Computed values

Formula  System  Method  Remark  Deviation of the cation interplanar spacing d_1,2 from its bulk value (planes indexed from the surface with positive polarization charge) [%]  Deviation of the cation interplanar spacing d_2,3 from its bulk value (planes indexed from the surface with positive polarization charge) [%]  Deviation of the cation interplanar spacing d_3,4 from its bulk value (planes indexed from the surface with positive polarization charge) [%]  Deviation of the cation interplanar spacing d_4,5 from its bulk value (planes indexed from the surface with positive polarization charge) [%]  Deviation of the cation interplanar spacing d_5,6 from its bulk value (planes indexed from the surface with positive polarization charge) [%]
a free-standing (001) film of 6 cation layers cut from polar orthorhombic (Pca21) HfO2  polar axis c, with 4 H2O taken up on each face per 26 Å² cell, faces named by its polarization as cut  r2SCAN+rVV10  not checked against measurements; the film left that phase as it relaxed, and what it became depends on the search  10.0  -7.6  11.5  -7.6  9.9